Calculated properties

At the HSE06 with spin–orbit coupling level, monoclinic Ag1 Sc1 Se3 Sr1 (space group P21/m) shows a undoped Seebeck coefficient with scattering by density of states (600 K) of -393 μV/K.

According to HSE06 with spin–orbit coupling, rhombohedral Cd1 In4 P4 S1 (space group R3m) has a undoped Seebeck coefficient with scattering by density of states (600 K) of -1074 μV/K.

At the r2SCAN with spin–orbit coupling level, ZnInGaO4 (space group R3m) shows a undoped Seebeck coefficient with scattering by density of states (900 K) of -946 μV/K.

At the HSE06 with spin–orbit coupling level, tetragonal Sn1 Sr4 Te5 (space group I4/mmm) shows a undoped Seebeck coefficient with scattering by density of states (600 K) of 49 μV/K and a undoped Seebeck coefficient with scattering by density of states (900 K) of 37 μV/K.

According to r2SCAN with spin–orbit coupling, hexagonal O2 Sc2 Se1 (space group P63/mmc) has a undoped Seebeck coefficient with scattering by density of states (600 K) of 475 μV/K.

According to r2SCAN with spin–orbit coupling, tetragonal Ag3 Al2 In1 Se6 (space group I-4) (remark: The undoped crystal's own electrons and holes change the coefficient by 10 μV/K or more up to 10¹⁸ per cm³ at 900 K, and the second set's often at heavier doping and lower temperature too. Those values hang on the gap, and on giving electrons and holes the same relaxation time. r2SCAN usually makes a gap too narrow. HSE06 gives these bands a gap of 1.75 eV) has a undoped Seebeck coefficient with scattering by density of states (600 K) of -1018 μV/K.

According to HSE06 with spin–orbit coupling, ScRhSi2 (space group Pnma) has a undoped Seebeck coefficient with scattering by density of states (300 K) of -4 μV/K and a undoped Seebeck coefficient with scattering by density of states (600 K) of 4 μV/K.

At the HSE06 with spin–orbit coupling level, orthorhombic Cu1 Ge1 Ir1 S4 (space group Imma) shows a undoped Seebeck coefficient with scattering by density of states (900 K) of -741 μV/K.

According to r2SCAN with spin–orbit coupling, Ba8In8O19 (space group Cm) (remark: The holes are so heavy that they may hop rather than move in bands, which the calculation assumes) has a undoped Seebeck coefficient with scattering by density of states (900 K) of -1017 μV/K.

At the HSE06 with spin–orbit coupling level, orthorhombic Ag1 Se3 Sr1 Y1 (space group Cmcm) shows a undoped Seebeck coefficient with scattering by density of states (900 K) of -319 μV/K.

According to r2SCAN with spin–orbit coupling, orthorhombic Ge2 Pt1 Y1 (space group Immm) (remark: The undoped crystal's own electrons and holes change the coefficient by 10 μV/K or more up to 10²¹ per cm³ at 300 K, up to 10²¹ at 600 K and up to 10²¹ at 900 K, and the second set's often at heavier doping and lower temperature too. Those values hang on the overlap, and on giving electrons and holes the same relaxation time. HSE06 gives these bands no gap) has a undoped Seebeck coefficient with scattering by density of states (300 K) of -3 μV/K, a undoped Seebeck coefficient with scattering by density of states (600 K) of 4 μV/K and a undoped Seebeck coefficient with scattering by density of states (900 K) of 9 μV/K.

According to r2SCAN with spin–orbit coupling, tetragonal Cu1 La1 O1 S1 (space group P4/nmm) has a undoped Seebeck coefficient with scattering by density of states (900 K) of -986 μV/K.

At the r2SCAN with spin–orbit coupling level, triclinic C11H9CuIN3O (space group P-1) (remark: The undoped crystal's own electrons and holes change the coefficient by 10 μV/K or more up to 10¹⁹ per cm³ at 900 K, and the second set's often at heavier doping and lower temperature too. Those values, of which some even have their sign reversed, hang on the gap, and on giving electrons and holes the same relaxation time. r2SCAN usually makes a gap too narrow. HSE06 gives these bands a gap of 2.62 eV; The holes are so heavy that they may hop rather than move in bands, which the calculation assumes) shows a undoped Seebeck coefficient with scattering by density of states (600 K) of -1136 μV/K.

At the r2SCAN with spin–orbit coupling level, monoclinic Bi1 In1 S2 (space group C2/m) (remark: The undoped crystal's own electrons and holes change the coefficient by 10 μV/K or more up to 10²⁰ per cm³ at 300 K, up to 10²⁰ at 600 K and up to 10²⁰ at 900 K, and the second set's often at heavier doping and lower temperature too. Those values hang on the overlap, and on giving electrons and holes the same relaxation time. r2SCAN can close a real gap. HSE06 gives these bands no gap) shows a undoped Seebeck coefficient with scattering by density of states (300 K) of -5 μV/K.

According to HSE06 with spin–orbit coupling, orthorhombic ordered Sn0.5Ge0.5Te (space group Pnma) has a undoped Seebeck coefficient with scattering by density of states (300 K) of -433 μV/K, a undoped Seebeck coefficient with scattering by density of states (600 K) of -262 μV/K and a undoped Seebeck coefficient with scattering by density of states (900 K) of -205 μV/K.

According to r2SCAN with spin–orbit coupling, tetragonal As1 B2 P1 (space group I-42d) has a undoped Seebeck coefficient with scattering by density of states (600 K) of -3 μV/K.